First-principles data

rev-vdW-DF2 predicts that the band of the Si-O stretch of OH bonded to Si (mixed with the motion of the slab's own bonds; one mode per cell) at the reacting site after the step O-HfCl3* + H2Se → O-HfCl2(SeH)* + HCl (earlier: HfCl4 binds at O-H and loses Cl as HCl) on α-cristobalite SiO2(101) with 4.9 single silanols per nm² (1.6 nm² cell) (remark: the product may have lower forms) has a bond length averaged over the stretching bonds of 1.629 Å.